r2SCAN gives BaLa2O4 (Cmcm) a barium phonon band centre of 97 cm-1, a lanthanum phonon band centre of 133 cm-1 and an oxygen phonon band centre of 298 cm-1.

r2SCAN+rVV10 gives Nd3Au3Bi4 (I-43d) a neodymium phonon band centre of 95 cm-1, a gold phonon band centre of 84 cm-1 and a bismuth phonon band centre of 88 cm-1.

r2SCAN predicts that CaGa4O7 (Pmn21, No. 31) has a calcium phonon band centre of 153 cm-1, a gallium phonon band centre of 251 cm-1 and an oxygen phonon band centre of 465 cm-1.

r2SCAN+U predicts that Li2NiO2 (Immm, No. 71) has a lithium phonon band centre of 436 cm-1, a nickel phonon band centre of 278 cm-1 and an oxygen phonon band centre of 470 cm-1.

r2SCAN gives pyrite-type NiSe2 (Pa-3) a nickel phonon band centre of 159 cm-1 and a selenium phonon band centre of 163 cm-1.

r2SCAN gives mullite-type Bi2Al4O9 a bismuth phonon band centre of 116 cm-1, an aluminum phonon band centre of 447 cm-1 and an oxygen phonon band centre of 479 cm-1.

r2SCAN+U predicts that Fe(PO4)F (C2/c, No. 15) has an iron phonon band centre of 249 cm-1, a phosphorus phonon band centre of 546 cm-1, an oxygen phonon band centre of 461 cm-1 and a fluorine phonon band centre of 288 cm-1.

r2SCAN gives Rb2KHoF6 (P21/c, No. 14) a rubidium phonon band centre of 75 cm-1, a potassium phonon band centre of 151 cm-1, a holmium phonon band centre of 138 cm-1 and a fluorine phonon band centre of 225 cm-1.

r2SCAN predicts that SrVSeO6 (P-31c, No. 163) has a strontium phonon band centre of 123 cm-1, a vanadium phonon band centre of 323 cm-1, a selenium phonon band centre of 299 cm-1 and an oxygen phonon band centre of 454 cm-1.

r2SCAN+rVV10 gives KNH2 (P21/m) a potassium phonon band centre of 118 cm-1, a nitrogen phonon band centre of 354 cm-1 and a hydrogen phonon band centre of 1534 cm-1.

r2SCAN gives Ru7B3 (P63mc, No. 186) a ruthenium phonon band centre of 176 cm-1 and a boron phonon band centre of 499 cm-1.

r2SCAN predicts that Ag3BiCd2O6 (C2/m, No. 12) has a DOS-weighted average phonon frequency ω_av of 261 cm-1, a Θ_D from the first moment of the phonon DOS of 501 K, a max. phononic bandgap width of 17 cm-1, a vibrational zero-point energy of 48.5 meV atom⁻¹ and a specific heat at constant volume at 298 K of 0.296 kJ/(kg K).

r2SCAN gives La3Ni (Pnma, No. 62) a lanthanum phonon band centre of 68 cm-1 and a nickel phonon band centre of 89 cm-1.

r2SCAN+rVV10 gives nevskite (bismuth monoselenide) a DOS-weighted average phonon frequency ω_av of 95 cm-1, a Θ_D from the first moment of the phonon DOS of 183 K, a max. phononic bandgap width of 0 cm-1, a vibrational zero-point energy of 17.7 meV atom⁻¹ and a specific heat at constant volume at 298 K of 0.170 kJ/(kg K).

r2SCAN gives Sr4GeN4 (P21/c, No. 14) a strontium phonon band centre of 136 cm-1, a germanium phonon band centre of 245 cm-1 and a nitrogen phonon band centre of 399 cm-1.

r2SCAN predicts that Zn2MnSe3 (Cc) has a zinc phonon band centre of 143 cm-1, a manganese phonon band centre of 165 cm-1 and a selenium phonon band centre of 154 cm-1.

r2SCAN+U gives MgVF4 (Cmmm, No. 65) a magnesium phonon band centre of 342 cm-1, a vanadium phonon band centre of 266 cm-1 and a fluorine phonon band centre of 307 cm-1.

r2SCAN+rVV10 predicts that BSe (R-3m) has a boron phonon band centre of 622 cm-1 and a selenium phonon band centre of 196 cm-1.

r2SCAN+rVV10 predicts that ZrTiS4 (P2/m) has a zirconium phonon band centre of 152 cm-1, a titanium phonon band centre of 185 cm-1 and a sulfur phonon band centre of 251 cm-1.

r2SCAN gives SmRuSi (P4/nmm, No. 129) a samarium phonon band centre of 96 cm-1, a ruthenium phonon band centre of 179 cm-1 and a silicon phonon band centre of 303 cm-1.

r2SCAN gives KClO3 phase II (R3m) a potassium phonon band centre of 109 cm-1, a chlorine phonon band centre of 486 cm-1 and an oxygen phonon band centre of 409 cm-1.

r2SCAN predicts that pyrochlore lanthanum zirconate has a lanthanum phonon band centre of 126 cm-1, a zirconium phonon band centre of 218 cm-1 and an oxygen phonon band centre of 389 cm-1.

r2SCAN+rVV10 gives Cd2SnSiAs4 (I-42m, No. 121) a DOS-weighted average phonon frequency ω_av of 167 cm-1, a Θ_D from the first moment of the phonon DOS of 320 K, a max. phononic bandgap width of 117 cm-1, a vibrational zero-point energy of 31.0 meV atom⁻¹ and a specific heat at constant volume at 298 K of 0.277 kJ/(kg K).

r2SCAN+rVV10 predicts that copper indium telluride (CuInTe2) (Pmn21, No. 31) has a copper phonon band centre of 123 cm-1, an indium phonon band centre of 111 cm-1 and a tellurium phonon band centre of 112 cm-1.